Computed values

PBEsol predicts that PrRhSi (space group No. 129) has an average volume per atom of 19.0 Å³/atom.
r2SCAN+SOC gives Ta3Nb3As3Sb2P (space group No. 5) (-1.5% equibiaxial strain in (001)) an elastic strain energy of 10.09 meV per atom and an average in-plane stress (tensile positive) of -6.024 GPa.
TASK predicts that CaZnGa4O8 (space group No. 216) has an effective mass of electrons of 0.31 m0.
PBEsol predicts that MoSiGe (space group No. 153) has an average volume per atom of 14.0 Å³/atom.
PBEsol gives ZnBiInS4 (space group No. 74) a ΘD (elastic) of 248.8 K.
HSE06 predicts that AuNa3 (space group No. 139) has a density of states N(E) averaged over approximately EF ± 0.4 eV of 0.266 states/eV per atom.
LDA (VWN) gives BaRhNiGa2 (space group No. 119) a density of states N(E) averaged over approximately EF ± 0.2 eV of 0.408 states/eV per atom.
LDA predicts that Ba2FeO3 (space group No. 71) has an average volume per atom of 15.9 Å³/atom.
HISS gives alpha′-Ag3In (uniaxial strain ε = +1% along [111]) (remark: doubtful: the k-mesh, or the interpolation on it, may be too coarse) an elastic strain energy of 0.774 meV per atom and a σ (uniaxial, tension positive) of 1.315 GPa.
PBEsol gives CdZn7Se2Te6 (space group Pmm2) (remark: doubtful) an average electronic part of the relative permittivity of 8.846 and a long-wavelength refractive index n∞ averaged over polarisation directions of 2.974.
PBEsol gives BaMoRuAs2 (space group I-4m2) an electrical resistivity at 300 K of 109.4 micro-ohm cm.
r2SCAN+D3(BJ) gives Zn2AuCu (space group No. 123) a heat of formation of -0.16 eV atom⁻¹.
HSE06 predicts that Mg2CdZnS4 (space group No. 38) has a calculated band gap Eg of 3.34 eV.
r²SCAN predicts that LaYH4 (space group No. 129) (periodic 2/2 multilayer) has a phonon resistivity ρph perpendicular to c at room temperature of 20.81 micro-ohm cm, a c-axis resistivity due to electron-phonon scattering at room temperature of 26.77 micro-ohm cm, an electron-phonon interaction constant lambda of 0.304 and an electron MFP at room temperature of 7.895 nm.
PBEsol+SOC gives SrPdH6 (space group No. 166) a lowest zone-centre optic mode frequency (negative when imaginary) of 92.29 cm-1.
PET-MAD-S 1.6 (machine-learned potential) gives Ga3NPSb (space group No. 156) a Hill-averaged shear modulus GH of 28.73 GPa, a Young's modulus E in the Hill approximation of 76.52 GPa, an elastic constant C11 of 102.0 GPa, an elastic constant C12 of 63.02 GPa, an elastic constant C13 of 49.37 GPa and an elastic constant C33 of 162.2 GPa.